SevenNet-l3i5 (machine-learned potential) gives AgAuCd₂Bi₂ [R3m] (+0.5% biaxial strain in the (0001) plane) an energy relative to the unstrained cell of 0.128 meV/atom and a mean in-plane stress, positive in tension of 0.156 GPa. CHGNet 0.3.0 (machine-learned potential) predicts that Pb2HfRuO6 [I4/m] (+2.4% biaxial strain in the (110) plane, other dimensions held) has an energy relative to the unstrained cell of 16.48 meV/atom and a mean in-plane stress, positive in tension of 8.180 GPa. PET-OMat-S+D3(BJ) (machine-learned potential) predicts that ordered W₀.₂₅Mo₀.₇₅S₂ [P6̄m2] (-1% biaxial strain in the (0001) plane) has an energy relative to the unstrained cell of 2.992 meV/atom and a mean in-plane stress, positive in tension of -2.792 GPa. PET-OMat-S (machine-learned potential) predicts that Ta₂NbMoCo₈ [P3m1] (+1.6% uniaxial strain along [0001], other dimensions held) has an energy relative to the unstrained cell of 3.219 meV/atom and a uniaxial stress, positive in tension of 4.987 GPa. DFT-PBE predicts that ordered Ge₀.₂Si₀.₈ [R3m] (-1% uniaxial strain along [0001]) has an energy relative to the unstrained cell of 1.136 meV/atom and a uniaxial stress, positive in tension of -1.700 GPa. DFT-PBEsol predicts that a sheet of MoSe2 (+2% uniaxial strain in its plane, at right angles to a shortest lattice vector) has an energy relative to the unstrained cell of 3.921 meV/atom and a uniaxial stress, positive in tension of 2.138 N/m. PBEsol+D3(BJ) gives CdHg2S3 [Cm] (-3% biaxial strain in the (100) plane) an energy relative to the unstrained cell of 12.25 meV/atom and a mean in-plane stress, positive in tension of -2.614 GPa. PET-OMat-S (machine-learned potential) predicts that Zr₂GeSiO₈ [P4̄m2] (-1.5% biaxial strain in the (100) plane) has an energy relative to the unstrained cell of 3.565 meV/atom and a mean in-plane stress, positive in tension of -1.476 GPa. PET-OMat-S+D3(BJ) (machine-learned potential) predicts that Zn₂Ga₃AlO₈ [R3̄m] (+1.5% biaxial strain in the (0001) plane) has an energy relative to the unstrained cell of 5.317 meV/atom and a mean in-plane stress, positive in tension of 5.366 GPa. DFT (LDA) predicts that a two-dimensional crystal of Sb (+1% biaxial strain in its plane) has an energy relative to the unstrained cell of 1.720 meV/atom and a mean in-plane stress, positive in tension of 0.739 N/m. PET-OMat-S (machine-learned potential) predicts that NaCrO₂ [C2/m] (-3% biaxial strain in the (001) plane) (remark: doubtful) has an energy relative to the unstrained cell of 19.94 meV/atom and a mean in-plane stress, positive in tension of -10.37 GPa. Tersoff (force field) gives GeSi₅ [C2/m] (-4.5% uniaxial strain along [010], other dimensions held) an energy relative to the unstrained cell of 22.71 meV/atom and a uniaxial stress, positive in tension of -7.981 GPa. rev-vdW-DF2 gives MgGeTe₃ [Pm] (+1.2% biaxial strain in the (001) plane) an energy relative to the unstrained cell of 1.310 meV/atom and a mean in-plane stress, positive in tension of 0.578 GPa. SevenNet-l3i5 (machine-learned potential) predicts that hexagonal WSi₂ [P6₂22] (+0.8% biaxial strain in the (0001) plane) has an energy relative to the unstrained cell of 1.186 meV/atom and a mean in-plane stress, positive in tension of 1.647 GPa. MEAM (force field) predicts that w-AlN (+1.2% uniaxial strain along [0001]) has an energy relative to the unstrained cell of 1.136 meV/atom and a uniaxial stress, positive in tension of 2.960 GPa. PET-MAD-S 1.6 (machine-learned potential) gives La₄N₃F₃ [P2/m] (-3% biaxial strain in the (001) plane) an energy relative to the unstrained cell of 12.93 meV/atom and a mean in-plane stress, positive in tension of -3.923 GPa. DFT-PBE predicts that Pb₂ZrHfO₆ [R3m] (+1.6% uniaxial strain along [0001], other dimensions held) has an energy relative to the unstrained cell of 1.802 meV/atom and a uniaxial stress, positive in tension of 2.787 GPa. DFT (LDA) gives a two-dimensional crystal of ordered GeS₀.₅Se₀.₅ (+1.2% biaxial strain in its plane) an energy relative to the unstrained cell of 2.459 meV/atom and a mean in-plane stress, positive in tension of 0.821 N/m. DFT (LDA) gives ordered Ge₀.₅Si₂.₅N₄ [I4̄] (-1.5% uniaxial strain along [110]) an energy relative to the unstrained cell of 2.594 meV/atom and a uniaxial stress, positive in tension of -5.495 GPa. PET-OMat-S (machine-learned potential) gives IrMoO₅ [Amm2] (-1.6% biaxial strain in the (001) plane) an energy relative to the unstrained cell of 11.48 meV/atom and a mean in-plane stress, positive in tension of -8.830 GPa. PET-OMAD-S (machine-learned potential) gives Zn₃S₂Te [P3m1] (-2% biaxial strain in the (0001) plane) an energy relative to the unstrained cell of 7.475 meV/atom and a mean in-plane stress, positive in tension of -2.804 GPa. LAK gives SrSbP [P4/nmm] (+1.6% biaxial strain in the (001) plane) an energy relative to the unstrained cell of 5.081 meV/atom and a mean in-plane stress, positive in tension of 1.716 GPa. MACE-MPA-0 (machine-learned potential) predicts that Ti₂CuAl₃ [Cm] (+1.5% biaxial strain in the (010) plane, other dimensions held) has an energy relative to the unstrained cell of 5.442 meV/atom and a mean in-plane stress, positive in tension of 3.658 GPa. RPBE gives Ca₃CTe [Pm3̄m] (-2.25% uniaxial strain along [001], other dimensions held) an energy relative to the unstrained cell of 4.066 meV/atom and a uniaxial stress, positive in tension of -2.175 GPa. SevenNet-l3i5 (machine-learned potential) predicts that alpha-TiO (+2% biaxial strain in the (001) plane) has an energy relative to the unstrained cell of 7.223 meV/atom and a mean in-plane stress, positive in tension of 5.244 GPa. PET-OMat-S+D3(BJ) (machine-learned potential) gives In₅GaP₆ [P3m1] (+1.5% uniaxial strain along [0001], other dimensions held) an energy relative to the unstrained cell of 2.270 meV/atom and a uniaxial stress, positive in tension of 1.931 GPa. GFN1-xTB (tight binding) gives α-Si₃N₄ (+2.4% biaxial strain in the (10-10) plane, other dimensions held) an energy relative to the unstrained cell of 17.46 meV/atom and a mean in-plane stress, positive in tension of 9.771 GPa. DFT-PBE predicts that LuF3 [P-3m1] (-3.6% uniaxial strain along [0001]) has an energy relative to the unstrained cell of 20.00 meV/atom and a uniaxial stress, positive in tension of -13.10 GPa. DFT-PBE predicts that Pb2ZrTiO6 [Pmm2] (-0.75% biaxial strain in the (001) plane) has an energy relative to the unstrained cell of 0.491 meV/atom and a mean in-plane stress, positive in tension of -0.683 GPa. GFN1-xTB (tight binding) predicts that ordered In₀.₇₅Ga₀.₂₅N [Pm] (+3% shear strain between [001] and [010]) has an energy relative to the unstrained cell of 1.621 meV/atom and a shear stress of 1.078 GPa. rigid-ion Morse (force field) gives zircon (ZrSiO₄) (-1.5% biaxial strain in the (100) plane) an energy relative to the unstrained cell of 9.282 meV/atom and a mean in-plane stress, positive in tension of -9.384 GPa. DFT-PBEsol predicts that rock-salt TaC (+2.25% biaxial strain in the (110) plane, other dimensions held) (remark: doubtful) has an energy relative to the unstrained cell of 26.37 meV/atom.